Relaxed structures from a DFT study of these cases:
- C on Ga's site with added H near the interface of SiO2 on the polar faces of GaN
- C on Ga's site near the interface of SiO2 on the polar faces of GaN

They can include metastable forms and reference structures, such as a clean host or a free molecule. Learned potentials proposed many of the starting structures, and made any amorphous part.

A periodic cell (CGa78H6N75O73Si33, charge +2, net moment 1 μB), relaxed in r2SCAN:
266
Lattice="11.4786 0 0 -0.4415 11.4701 0 0.483 -0.349 25.1699" pbc="T T T"
N 2.287 8.852 0.427
N 8.449 7.201 0.504
N 4.583 11.116 0.59
N 9.37 4.183 0.694
N 6.238 4.88 0.732
N 3.204 5.735 0.699
N 0.102 6.482 0.699
N 5.399 8.012 0.676
N 1.872 0.463 0.844
N 0.993 3.471 0.84
N 10.696 9.563 0.822
N 7.715 10.357 0.845
N 10.304 1.192 0.9
N 7.187 1.932 0.887
N 4.094 2.729 0.952
Ga 8.001 5.43 1.236
Ga 1.862 7.064 1.228
Ga 10.242 7.735 1.226
Ga 4.056 9.353 1.173
Ga 6.748 0.12 1.344
Ga 3.703 0.889 1.31
Ga 11.108 4.744 1.341
Ga 4.98 6.194 1.33
Ga 7.192 8.55 1.287
Ga 1.014 10.094 1.294
Ga 8.967 2.434 1.418
Ga 2.745 3.998 1.411
Ga 0.551 1.708 1.485
Ga 5.864 3.186 1.501
Ga 9.45 10.896 1.475
N 8.045 5.494 3.243
N 1.875 7.049 3.234
N 10.239 7.781 3.238
N 4.069 9.327 3.208
N 6.739 0.134 3.327
N 3.659 0.899 3.318
N 11.131 4.728 3.315
N 4.962 6.242 3.284
N 7.18 8.541 3.269
N 1.001 10.076 3.276
N 0.568 1.681 3.417
N 8.938 2.442 3.385
N 5.849 3.189 3.425
N 2.745 3.975 3.354
N 9.409 10.852 3.414
Ga 5.39 8.035 3.815
Ga 1.896 0.383 3.946
Ga 9.361 4.243 3.946
Ga 6.302 4.991 3.94
Ga 3.186 5.766 3.907
Ga 0.101 6.524 3.885
Ga 8.501 7.252 3.886
Ga 2.317 8.815 3.882
Ga 10.726 9.544 3.931
Ga 7.625 10.338 3.914
Ga 4.531 11.103 3.903
Ga 10.276 1.179 4.01
Ga 7.178 1.913 3.989
Ga 4.064 2.686 3.982
Ga 0.982 3.477 3.982
N 5.4 8.024 5.825
N 1.883 0.379 5.919
N 7.161 1.925 5.94
N 0.976 3.463 5.925
N 9.35 4.255 5.912
N 6.292 4.997 5.898
N 3.19 5.759 5.865
N 0.1 6.531 5.882
N 8.488 7.272 5.895
N 2.328 8.826 5.894
N 10.732 9.559 5.906
N 7.617 10.338 5.915
N 4.541 11.103 5.912
N 10.27 1.166 5.973
N 4.06 2.695 5.951
Ga 7.163 8.548 6.33
Ga 4.102 9.313 6.347
Ga 3.632 0.9 6.544
Ga 8.928 2.461 6.529
Ga 5.839 3.221 6.547
Ga 2.726 3.992 6.549
Ga 11.129 4.732 6.52
Ga 4.951 6.245 6.49
Ga 1.882 7.027 6.486
Ga 10.25 7.798 6.533
Ga 9.407 10.827 6.53
Ga 6.747 0.154 6.552
Ga 0.582 1.675 6.56
Ga 8.026 5.502 6.58
Ga 0.997 10.089 6.569
N 4.896 6.044 8.425
N 1.905 7.042 8.426
N 6.773 0.186 8.527
N 3.636 0.88 8.508
N 0.607 1.66 8.526
N 8.918 2.469 8.465
N 5.826 3.24 8.505
N 2.688 4.002 8.5
N 11.121 4.719 8.471
N 10.181 7.819 8.503
N 6.879 8.612 8.534
N 4.497 9.23 8.518
N 9.419 10.809 8.494
N 7.993 5.528 8.557
C 5.658 8.815 8.627
N 1.019 10.083 8.562
Ga 10.275 1.197 9.032
Ga 0.108 6.511 9.01
Ga 4.031 2.745 9.084
Ga 9.363 4.226 9.143
Ga 7.171 2.01 9.16
Ga 0.952 3.456 9.209
Ga 3.164 5.76 9.228
Ga 4.593 11.301 9.231
Ga 1.901 0.401 9.271
Ga 6.252 4.989 9.3
Ga 8.523 7.201 9.299
Ga 2.156 8.714 9.25
Ga 10.714 9.549 9.252
Ga 7.705 10.53 9.268
N 10.222 1.182 10.904
N 0.217 6.546 10.867
N 3.978 2.76 10.963
N 7.118 1.966 11.1
N 9.344 4.225 11.073
N 3.219 5.772 11.134
N 2.399 8.816 11.101
N 4.533 11.152 11.137
N 0.881 3.439 11.223
N 8.493 7.289 11.206
N 7.736 10.373 11.153
N 1.926 0.42 11.307
N 6.203 4.961 11.277
N 10.793 9.497 11.274
N 5.489 8.053 11.524
Ga 4.185 9.303 11.55
Ga 11.096 4.86 11.625
Ga 0.417 1.582 11.748
Ga 8.921 2.432 11.689
Ga 10.348 7.604 11.732
Ga 9.541 10.916 11.746
Ga 6.798 0.179 11.768
Ga 3.745 1.064 11.808
Ga 5.706 3.131 11.768
Ga 2.707 4.004 11.826
Ga 7.996 5.45 11.811
Ga 1.895 6.999 11.824
Ga 4.916 6.3 12.047
Ga 7.23 8.617 11.991
Ga 1.107 10.054 11.955
O 10.615 6.082 13.057
O 10.966 0.36 13.207
O 4.885 2.034 13.221
H 2.702 3.918 13.346
H 1.637 6.98 13.322
O 8.945 2.016 13.444
O 6.224 11.276 13.484
O 8.192 5.316 13.584
O 7.589 8.993 13.737
O 1.505 9.769 13.673
O 4.785 6.208 13.866
Si 9.834 0.975 14.297
Si 9.612 5.601 14.276
Si 7.128 10.37 14.47
Si 4.978 2.432 14.841
O 8.516 11.187 14.812
O 6.099 3.621 14.87
O 3.209 8.065 14.861
O 10.182 4.268 14.953
Si 2.427 9.479 14.961
O 3.58 10.633 14.969
Si 3.932 6.644 15.168
O 3.53 2.944 15.332
O 9.641 6.848 15.296
O 2.772 5.51 15.399
O 10.606 1.718 15.489
O 1.002 3.506 15.717
O 6.129 10.237 15.748
O 5.447 1.196 15.751
Si 10.914 3.24 15.969
Si 2.506 4.025 15.982
O 7.39 5.852 16.031
Si 4.758 11.076 16.004
Si 6.796 4.323 16.169
O 1.565 9.532 16.309
Si 8.531 6.957 16.463
O 4.785 6.801 16.572
O 7.924 3.308 16.715
O 8.202 8.534 16.675
O 10.525 9.865 16.859
O 5.628 4.452 17.288
O 10.36 3.392 17.494
Si 0.517 9.578 17.516
Si 9.049 9.654 17.508
O 4.236 10.813 17.506
O 2.663 4.065 17.564
O 8.143 10.981 17.695
Si 5.28 5.935 17.878
O 9.13 6.47 17.883
Si 8.829 3.215 18.069
O 0.537 8.154 18.306
O 0.935 10.782 18.536
O 6.615 6.433 18.695
O 8.596 1.825 18.837
O 4.081 5.809 18.944
Si 4.896 -0.171 19.039
Si 8.032 0.322 19.005
Si 2.764 4.857 18.953
O 9.402 9.192 19.027
O 6.441 0.277 19.147
O 8.357 4.367 19.115
Si 8.146 5.976 19.079
O 1.472 5.795 19.208
O 4.013 1.165 19.309
Si 1.007 7.294 19.599
O 2.913 3.666 20.012
O 4.049 10.045 20.014
Si 1.21 -0.139 20.061
O 1.646 1.405 20.275
Si 3.125 2.1 20.304
O 2.28 8.047 20.253
Si 9.449 10.105 20.373
O 8.166 11.081 20.353
O 8.608 6.631 20.473
O 10.714 11.099 20.496
O 11.25 7.133 20.661
Si 2.884 9.382 20.936
O 1.704 10.479 21.065
Si 9.789 7.37 21.298
O 9.495 8.954 21.497
O 3.932 2.186 21.703
O 5.365 0.041 22.303
O 3.25 8.947 22.475
Si 4.83 1.463 22.803
O 9.684 6.75 22.828
O 5.737 8.949 23.392
O 4.916 4.46 23.495
O 11.066 4.558 23.535
O 2.315 5.032 23.545
O 1.113 7.638 23.498
O 6.039 2.223 23.591
O 9.749 2.209 23.625
O 8.362 4.418 23.631
O 6.973 6.548 23.643
O 1.12 1.198 23.73
Ga 5.604 10.69 23.738
O 7.788 -0.251 23.814
O 4.271 6.902 23.788
O 8.312 8.622 23.84
Si 2.272 8.7 23.756
O 9.918 10.639 23.833
Ga 6.601 3.993 23.936
Ga 0.747 5.888 23.887
Si 8.53 7.034 23.922
O 1.6 10.186 23.88
O 3.713 0.981 23.958
Si 9.785 3.753 24.031
Ga 10.853 0.886 24.078
Si 3.766 5.373 24.061
Si 5.733 7.546 24.061
Si 2.3 0.266 24.243
Si 8.447 10.159 24.233
H 7.644 1.558 25.029
H 1.481 3.066 24.985
H 11.125 9.339 24.974
H 4.669 2.411 25.107

A periodic cell (CGa78H6N75O73Si33, charge +3), relaxed in r2SCAN:
266
Lattice="11.4786 0 0 -0.4415 11.4701 0 0.483 -0.349 25.1699" pbc="T T T"
N 2.293 8.854 0.42
N 8.455 7.208 0.5
N 4.59 11.122 0.595
N 9.375 4.188 0.691
N 6.245 4.891 0.735
N 3.217 5.737 0.704
N 0.107 6.484 0.693
N 5.403 8.018 0.671
N 1.88 0.466 0.84
N 1 3.473 0.841
N 10.698 9.566 0.817
N 7.717 10.369 0.834
N 10.309 1.194 0.895
N 7.191 1.936 0.887
N 4.099 2.727 0.948
Ga 8.015 5.441 1.247
Ga 1.864 7.067 1.227
Ga 10.246 7.739 1.231
Ga 4.06 9.355 1.18
Ga 3.707 0.888 1.325
Ga 11.114 4.745 1.342
Ga 4.99 6.209 1.345
Ga 7.202 8.56 1.285
Ga 1.014 10.096 1.296
Ga 6.757 0.124 1.364
Ga 8.975 2.438 1.422
Ga 2.75 3.999 1.417
Ga 0.555 1.709 1.486
Ga 5.871 3.191 1.501
Ga 9.451 10.898 1.477
N 8.054 5.501 3.246
N 1.878 7.049 3.228
N 10.244 7.783 3.232
N 7.197 8.55 3.246
N 4.076 9.33 3.205
N 6.744 0.133 3.335
N 3.666 0.902 3.323
N 11.136 4.728 3.312
N 4.974 6.258 3.305
N 1.007 10.079 3.271
N 0.574 1.683 3.416
N 8.943 2.444 3.386
N 5.856 3.195 3.427
N 2.754 3.978 3.36
N 9.413 10.855 3.409
Ga 5.426 8.067 3.824
Ga 1.9 0.383 3.949
Ga 6.319 4.992 3.935
Ga 3.186 5.773 3.897
Ga 0.099 6.525 3.884
Ga 8.502 7.268 3.91
Ga 2.321 8.816 3.88
Ga 10.729 9.545 3.932
Ga 7.633 10.328 3.942
Ga 4.538 11.101 3.914
Ga 10.28 1.176 4.015
Ga 7.185 1.91 3.998
Ga 4.073 2.686 3.988
Ga 0.984 3.477 3.983
Ga 9.367 4.244 3.951
N 5.447 8.068 5.821
N 1.89 0.383 5.919
N 7.157 1.929 5.949
N 0.988 3.466 5.927
N 9.352 4.253 5.914
N 6.297 5.009 5.924
N 3.203 5.767 5.88
N 0.107 6.522 5.871
N 8.498 7.279 5.879
N 2.329 8.819 5.879
N 10.739 9.561 5.899
N 7.63 10.343 5.903
N 4.541 11.098 5.925
N 10.278 1.172 5.971
N 4.069 2.696 5.958
Ga 4.973 6.292 6.326
Ga 4.105 9.308 6.348
Ga 3.638 0.895 6.55
Ga 8.931 2.459 6.532
Ga 2.736 3.987 6.542
Ga 11.132 4.73 6.522
Ga 1.869 7.032 6.487
Ga 10.253 7.798 6.533
Ga 9.407 10.828 6.541
Ga 6.762 0.137 6.554
Ga 0.585 1.674 6.562
Ga 5.845 3.225 6.553
Ga 8.052 5.527 6.583
Ga 7.207 8.568 6.556
Ga 0.999 10.089 6.562
N 1.876 7.019 8.429
N 6.765 0.149 8.521
N 3.651 0.869 8.515
N 0.614 1.658 8.528
N 8.91 2.462 8.466
N 5.821 3.292 8.516
N 2.712 4.007 8.497
N 11.123 4.699 8.474
N 4.919 6.596 8.535
N 10.245 7.801 8.494
N 7.313 8.616 8.467
N 4.227 8.959 8.523
N 9.436 10.825 8.497
N 8.006 5.534 8.559
C 4.71 7.818 8.612
N 1.026 10.086 8.552
Ga 10.263 1.181 9.031
Ga 0.087 6.497 9.016
Ga 7.172 1.975 9.149
Ga 4.042 2.736 9.092
Ga 9.362 4.223 9.142
Ga 0.945 3.44 9.212
Ga 8.464 7.317 9.231
Ga 2.172 8.724 9.223
Ga 10.718 9.546 9.222
Ga 7.668 10.33 9.198
Ga 4.613 11.279 9.229
Ga 1.903 0.393 9.266
Ga 6.351 4.962 9.336
Ga 3.037 5.729 9.257
N 10.229 1.19 10.902
N 0.232 6.524 10.877
N 3.982 2.748 10.968
N 7.117 1.956 11.092
N 9.348 4.216 11.074
N 3.233 5.759 11.13
N 2.391 8.796 11.102
N 7.746 10.363 11.137
N 4.54 11.131 11.13
N 0.894 3.429 11.231
N 8.508 7.281 11.194
N 1.931 0.408 11.306
N 6.21 4.961 11.277
N 10.797 9.49 11.256
Ga 11.097 4.847 11.637
N 5.495 8.053 11.611
Ga 4.162 9.308 11.551
Ga 6.828 0.156 11.747
Ga 8.923 2.425 11.686
Ga 10.347 7.596 11.704
Ga 9.539 10.911 11.71
Ga 3.744 1.045 11.804
Ga 0.419 1.564 11.754
Ga 5.711 3.105 11.77
Ga 2.71 3.979 11.832
Ga 8.03 5.472 11.805
Ga 1.889 7 11.826
Ga 1.094 10.041 11.945
Ga 4.921 6.27 12.035
Ga 7.285 8.619 11.973
O 10.617 6.065 13.061
O 10.968 0.348 13.197
O 4.878 2.028 13.225
H 1.692 6.921 13.333
O 8.938 2 13.439
H 2.75 3.942 13.354
O 6.216 11.277 13.47
O 8.182 5.311 13.581
O 7.549 8.98 13.744
O 1.507 9.754 13.663
O 4.78 6.256 13.862
Si 9.836 0.961 14.286
Si 9.605 5.592 14.274
Si 7.114 10.375 14.465
Si 4.969 2.426 14.844
O 8.512 11.173 14.801
O 6.074 3.632 14.874
O 3.186 8.067 14.893
O 10.164 4.254 14.95
Si 2.409 9.49 14.964
O 3.573 10.633 14.964
Si 3.926 6.663 15.192
O 3.517 2.926 15.341
O 9.632 6.839 15.295
O 2.803 5.489 15.376
O 10.608 1.706 15.479
O 0.992 3.512 15.707
O 6.118 10.239 15.744
O 5.442 1.194 15.756
Si 10.904 3.229 15.961
Si 2.497 4.015 15.981
O 7.378 5.85 16.035
Si 4.748 11.075 16.004
Si 6.786 4.322 16.176
O 1.545 9.555 16.307
Si 8.525 6.953 16.462
O 4.786 6.807 16.582
O 7.91 3.302 16.715
O 8.188 8.529 16.67
O 10.504 9.869 16.856
O 5.615 4.454 17.294
O 10.353 3.381 17.486
Si 0.494 9.585 17.514
Si 9.029 9.653 17.505
O 4.223 10.806 17.504
O 2.645 4.096 17.56
O 8.116 10.976 17.69
Si 5.282 5.937 17.891
O 9.125 6.471 17.883
Si 8.825 3.21 18.065
O 0.528 8.156 18.296
O 0.913 10.78 18.541
O 6.615 6.431 18.706
O 8.593 1.822 18.834
Si 4.881 -0.155 19.029
Si 8.016 0.325 18.998
Si 2.755 4.876 18.956
O 4.075 5.821 18.951
O 9.386 9.194 19.024
O 6.421 0.302 19.138
O 8.355 4.363 19.11
Si 8.148 5.972 19.082
O 1.468 5.813 19.223
O 3.984 1.176 19.282
Si 0.996 7.313 19.599
O 2.905 3.674 20.004
O 4.043 10.081 20.034
Si 1.181 -0.131 20.058
O 1.608 1.421 20.246
O 2.267 8.077 20.25
Si 3.088 2.103 20.272
O 8.139 11.079 20.348
Si 9.424 10.106 20.372
O 8.61 6.621 20.479
O 10.691 11.097 20.503
O 11.245 7.157 20.663
Si 2.868 9.408 20.938
O 1.695 10.514 21.07
Si 9.781 7.377 21.299
O 9.466 8.956 21.497
O 3.885 2.155 21.684
O 5.449 0.083 22.302
O 3.248 8.98 22.479
Si 4.801 1.473 22.782
O 9.692 6.763 22.834
O 5.715 8.956 23.391
O 4.927 4.461 23.485
O 11.077 4.552 23.526
O 1.135 7.623 23.48
O 9.749 2.207 23.628
O 5.995 2.274 23.555
O 8.381 4.424 23.614
O 2.323 5.012 23.556
O 6.977 6.544 23.645
O 1.128 1.204 23.73
O 7.784 -0.242 23.802
O 4.287 6.886 23.769
O 8.287 8.629 23.836
Si 2.27 8.705 23.758
O 9.916 10.643 23.821
Ga 5.602 10.69 23.777
O 3.725 0.93 23.931
Ga 6.628 4.061 23.945
Ga 0.753 5.882 23.885
Si 8.536 7.045 23.924
O 1.573 10.179 23.885
Si 9.796 3.752 24.03
Ga 10.858 0.887 24.073
Si 3.767 5.37 24.073
Si 5.739 7.55 24.062
Si 2.293 0.256 24.244
Si 8.445 10.168 24.227
H 7.666 1.554 25.03
H 1.489 3.069 24.986
H 11.126 9.343 24.97
H 4.667 2.408 25.102

A periodic cell (CGa78H6N75O73Si33, charge +3), relaxed in r2SCAN:
266
Lattice="11.4786 0 0 -0.4415 11.4701 0 0.483 -0.349 25.1699" pbc="T T T"
N 2.292 8.854 0.423
N 8.453 7.208 0.507
N 4.588 11.122 0.595
N 9.374 4.19 0.695
N 6.244 4.889 0.728
N 3.212 5.737 0.697
N 0.107 6.484 0.697
N 5.403 8.019 0.672
N 1.879 0.466 0.843
N 0.999 3.475 0.843
N 10.7 9.566 0.824
N 7.718 10.365 0.846
N 10.31 1.195 0.901
N 7.192 1.939 0.888
N 4.098 2.73 0.947
Ga 8.01 5.438 1.247
Ga 1.866 7.067 1.232
Ga 10.248 7.739 1.231
Ga 4.058 9.355 1.181
Ga 3.706 0.892 1.323
Ga 11.114 4.748 1.345
Ga 4.985 6.205 1.335
Ga 7.196 8.557 1.294
Ga 1.017 10.095 1.3
Ga 6.755 0.126 1.357
Ga 8.974 2.44 1.423
Ga 2.75 4.003 1.417
Ga 0.558 1.712 1.488
Ga 5.868 3.194 1.502
Ga 9.454 10.899 1.48
N 8.049 5.497 3.248
N 1.882 7.05 3.235
N 10.245 7.783 3.239
N 4.074 9.329 3.208
N 6.744 0.138 3.332
N 3.664 0.903 3.321
N 11.137 4.731 3.317
N 4.969 6.246 3.282
N 7.184 8.545 3.27
N 1.006 10.079 3.277
N 0.574 1.684 3.419
N 8.945 2.445 3.387
N 5.854 3.196 3.424
N 2.753 3.979 3.359
N 9.414 10.856 3.416
Ga 5.395 8.037 3.826
Ga 3.197 5.772 3.917
Ga 0.107 6.526 3.89
Ga 8.506 7.256 3.892
Ga 2.323 8.817 3.886
Ga 10.731 9.545 3.935
Ga 7.63 10.34 3.921
Ga 4.537 11.104 3.91
Ga 1.901 0.385 3.952
Ga 10.281 1.181 4.016
Ga 7.183 1.918 3.993
Ga 4.072 2.689 3.988
Ga 0.988 3.481 3.986
Ga 9.367 4.246 3.952
Ga 6.304 4.999 3.954
N 5.403 8.024 5.825
N 1.888 0.381 5.922
N 7.167 1.927 5.941
N 0.985 3.465 5.93
N 9.358 4.255 5.916
N 6.295 5.002 5.908
N 3.202 5.762 5.872
N 0.105 6.531 5.883
N 8.493 7.274 5.898
N 2.333 8.826 5.894
N 10.738 9.559 5.907
N 7.623 10.338 5.918
N 4.546 11.103 5.915
N 10.277 1.167 5.976
N 4.067 2.696 5.954
Ga 7.163 8.547 6.332
Ga 4.108 9.311 6.348
Ga 3.638 0.901 6.546
Ga 8.934 2.461 6.534
Ga 11.136 4.733 6.525
Ga 1.888 7.027 6.487
Ga 10.255 7.798 6.535
Ga 9.412 10.827 6.534
Ga 6.753 0.155 6.555
Ga 0.589 1.677 6.565
Ga 5.847 3.226 6.555
Ga 2.738 3.998 6.553
Ga 8.031 5.503 6.585
Ga 4.957 6.25 6.554
Ga 1.003 10.09 6.57
N 1.909 7.036 8.426
N 6.782 0.183 8.528
N 3.643 0.876 8.51
N 0.613 1.658 8.531
N 8.927 2.465 8.468
N 5.837 3.225 8.506
N 2.688 3.996 8.506
N 11.126 4.715 8.479
N 4.919 6.123 8.458
N 10.187 7.813 8.505
N 6.878 8.619 8.547
N 4.496 9.237 8.534
N 9.425 10.805 8.498
N 7.998 5.521 8.558
C 5.651 8.794 8.628
N 1.029 10.08 8.562
Ga 10.279 1.194 9.034
Ga 0.118 6.509 9.008
Ga 4.042 2.742 9.073
Ga 9.363 4.224 9.144
Ga 7.178 2.006 9.159
Ga 0.959 3.455 9.212
Ga 3.22 5.771 9.191
Ga 2.183 8.714 9.23
Ga 10.723 9.543 9.247
Ga 4.603 11.292 9.223
Ga 1.907 0.397 9.269
Ga 6.221 5.012 9.267
Ga 8.521 7.197 9.289
Ga 7.707 10.518 9.263
N 10.227 1.179 10.907
N 0.22 6.54 10.871
N 3.982 2.753 10.957
N 7.125 1.959 11.101
N 9.349 4.22 11.078
N 3.219 5.762 11.127
N 2.404 8.81 11.09
N 4.54 11.148 11.135
N 0.883 3.433 11.24
N 8.494 7.285 11.201
N 7.739 10.366 11.156
N 1.93 0.415 11.309
N 6.202 4.955 11.268
N 10.795 9.491 11.271
Ga 11.095 4.857 11.634
N 5.484 8.051 11.609
Ga 4.172 9.317 11.556
Ga 8.925 2.427 11.691
Ga 10.349 7.601 11.728
Ga 9.547 10.914 11.741
Ga 6.805 0.178 11.771
Ga 3.748 1.057 11.803
Ga 0.42 1.571 11.756
Ga 5.715 3.125 11.755
Ga 2.716 3.995 11.795
Ga 7.994 5.443 11.802
Ga 1.898 6.997 11.797
Ga 1.105 10.048 11.944
Ga 4.918 6.264 12.032
Ga 7.259 8.616 11.989
O 10.618 6.084 13.061
O 10.968 0.352 13.211
O 4.885 2.028 13.214
H 2.749 3.927 13.331
H 1.667 6.967 13.308
O 8.934 1.995 13.443
O 6.212 11.262 13.484
O 8.185 5.325 13.578
O 1.505 9.745 13.659
O 7.561 8.973 13.751
O 4.783 6.22 13.863
Si 9.83 0.961 14.297
Si 9.605 5.599 14.274
Si 7.115 10.365 14.476
Si 4.968 2.427 14.832
O 8.513 11.165 14.803
O 6.081 3.624 14.873
O 10.169 4.258 14.941
O 3.193 8.055 14.871
Si 2.413 9.475 14.958
O 3.572 10.622 14.962
Si 3.919 6.641 15.173
O 3.512 2.939 15.312
O 9.634 6.84 15.302
O 2.766 5.495 15.368
O 10.593 1.708 15.493
O 0.987 3.499 15.708
O 5.426 1.193 15.751
O 6.117 10.237 15.754
Si 10.897 3.233 15.964
Si 2.489 4.016 15.972
O 7.379 5.845 16.036
Si 4.742 11.072 16.003
Si 6.788 4.316 16.174
O 1.548 9.532 16.302
Si 8.523 6.95 16.466
O 4.773 6.784 16.572
O 7.914 3.297 16.713
O 8.186 8.527 16.672
O 10.508 9.859 16.854
O 5.62 4.443 17.295
O 10.35 3.393 17.488
Si 0.498 9.574 17.511
Si 9.032 9.648 17.505
O 4.217 10.806 17.503
O 2.655 4.081 17.551
O 8.126 10.975 17.69
Si 5.278 5.926 17.885
O 9.122 6.469 17.887
Si 8.822 3.21 18.068
O 0.528 8.15 18.299
O 0.919 10.774 18.532
O 6.609 6.428 18.701
O 8.593 1.819 18.835
Si 2.753 4.865 18.947
O 4.072 5.812 18.946
Si 4.882 -0.163 19.03
Si 8.019 0.32 18.998
O 9.386 9.187 19.024
O 6.425 0.29 19.133
O 8.347 4.361 19.113
Si 8.141 5.97 19.084
O 1.465 5.802 19.211
O 3.992 1.172 19.288
Si 0.997 7.301 19.599
O 2.901 3.667 20
O 4.041 10.07 20.03
Si 1.184 -0.139 20.052
O 1.614 1.41 20.247
Si 3.093 2.097 20.276
O 2.268 8.061 20.252
O 8.141 11.074 20.348
Si 9.427 10.101 20.37
O 8.604 6.62 20.481
O 10.693 11.095 20.493
O 11.243 7.142 20.662
Si 2.868 9.396 20.936
O 1.69 10.497 21.064
Si 9.781 7.371 21.3
O 9.475 8.953 21.497
O 3.886 2.158 21.688
O 5.443 0.081 22.299
O 3.245 8.975 22.479
Si 4.804 1.472 22.784
O 9.689 6.76 22.836
O 5.722 8.957 23.388
O 4.923 4.461 23.483
O 11.076 4.553 23.531
O 2.321 5.02 23.546
O 1.127 7.628 23.486
O 9.749 2.208 23.634
O 6 2.267 23.561
O 8.378 4.422 23.615
O 6.977 6.547 23.647
O 1.129 1.205 23.732
O 7.784 -0.242 23.817
O 4.286 6.891 23.772
O 8.295 8.63 23.841
Si 2.267 8.705 23.759
O 9.916 10.644 23.832
Ga 5.602 10.69 23.77
O 3.725 0.933 23.934
Ga 6.623 4.053 23.94
Ga 0.752 5.885 23.887
Si 8.536 7.045 23.927
O 1.574 10.181 23.885
Si 9.794 3.754 24.032
Ga 10.86 0.889 24.077
Si 3.765 5.373 24.067
Si 5.738 7.552 24.061
Si 2.295 0.257 24.246
Si 8.446 10.167 24.236
H 7.666 1.559 25.032
H 1.487 3.072 24.988
H 11.129 9.343 24.976
H 4.666 2.413 25.101
